1. ordered Rb2PtSTe0.5Se0.5 (Cm): PET-OMAD-S (machine-learned potential) GH 13.95 GPa, VRH-averaged elastic modulus E 36.19 GPa, Voigt-Reuss-Hill Poisson ratio ν_VRH 0.297, longitudinal sound velocity vl (polycrystalline) 2.882 km s⁻¹, transverse wave speed cT in a polycrystalline solid 1.548 km s⁻¹, Debye temperature from elastic constants 168.3 K
2. TaZr2 (P6/mmm): SevenNet-0 (machine-learned potential) GH 15.37 GPa, VRH-averaged elastic modulus E 44.10 GPa, elastic tensor component C11 142.2 GPa, elastic tensor component C12 96.02 GPa, elastic tensor component C13 93.05 GPa, elastic tensor component C33 156.0 GPa